{"formula": "InSc₄N₅", "sg": "R3̄m, no. 166", "case": "+1.12% [0001]/[11̄00] shear strain", "xc": "DFT-PBEsol", "remark": "doubtful", "electron band mass [m_e]": 0.37}
{"formula": "Al2PAs", "sg": "Cm", "xc": "PW91", "V/N [Å^3/atom]": 22.1}
{"formula": "VRuO4", "sg": "Cmmm", "case": "-2.4% uniaxial strain along [001]", "xc": "DFT-PBE", "cell parameter a [Å]": 6.621, "b [Å]": 6.724, "c [Å]": 2.732, "density [g/cm3]": 5.898, "mean NN distance [Å]": 1.920, "minimum distance from V to its nearest neighbors [Å]": 1.904}
{"formula": "Sb₂SeTe₂", "sg": "C2/m, no. 12", "xc": "DFT (r2SCAN)", "remark": "doubtful: it includes the strain energy of another functional's geometry", "formation energy from the elements [eV/atom]": -0.10}